r²SCAN+rVV10 run on orthorhombic RbAg₂CuBr₄ in Pmn2₁ finished: principal EFG component Vzz at the Cu site = -1.23 ×10²¹ V/m², copper electric field gradient (EFG) asymmetry parameter = 0.28, magnitude of the Cu quadrupole coupling constant = 6.55 MHz, highest nuclear quadrupole resonance frequency of copper = 3.32 MHz
DFT-r2SCAN run on orthorhombic Ta₂VRu₃ in Cmmm finished: absolute local spin moment on V including SOC = 0.48 μ_B